When Si(100)-(2×1):H (one H on each dimer atom) with 6.8 H per nm² replaced by I (surface unit cell of 1.18 nm²) is calculated with r2SCAN+rVV10 (remark: from a provisional projection), the mean ICOHP per I–Si bond, added I with 1 Si neighbours is -5.49 eV and the ICOBI-derived mean bond order of I–Si bonds formed by added I having 1 Si in the first coordination shell is 0.96.